DFT results

Compound & Symmetry & Functional & Quadrupole coupling size (Co) [MHz] & Highest NQR line (Co) [MHz] & Field gradient Vzz (O) [×10²¹ V/m²] & Field gradient's asymmetry (O) & Quadrupole coupling size (O) [MHz] & Highest NQR line (O) [MHz] \\
\hline
BaCoIrO6 & P312 & r²SCAN+U & 15.5 & 3.27 & 6.21 & 0.83 & 3.85 & 1.05 \\